Calculated properties

[r2SCAN+rVV10] H-terminated Si(110), reaction GeH3SiH3(g) + H* → SiH3* + GeH4(g) (exchange with a surface group; the molecule's Si atom gives one of its own H atoms to the leaving group, and takes the surface's) at a surface Si atom, calculated in a cell of 1.25 square nanometers: change in outward dipole moment per cell from the initial surface to the transition state = 0.21 e Å, Hirshfeld partial charge of the reacting Ge at the TS = 0.30 e, Δμ_⊥ per cell after the step vs. the surface before it (positive outward, any gas product removed) = -0.01 e Å
[r2SCAN+rVV10] α-cristobalite SiO2(101) surface with 4.9 single silanols/nm², etch step (*O)3HfF + HCl(g) → (*O)2HfClF···*OH (HCl adding across the Hf-O back bond; Hf in place of the reacting Si atom), computational cell spanning 1.63 nm² in the surface plane: change in surface-normal dipole per cell with products adsorbed vs. the pre-reaction surface (outward positive) = -0.29 e Å